Computed values

## monoclinic SrCa4CdS6 in C2/m
PBEsol results
harmonic mean of the directional hole effective masses: 0.552 m_0
isotropic shear modulus μ (Hill approximation): 36.26 GPa
Hill Young's modulus EH: 91.08 GPa
polycrystalline Poisson's ratio ν (Hill average): 0.256
vL (polycrystal): 5.719 km s⁻¹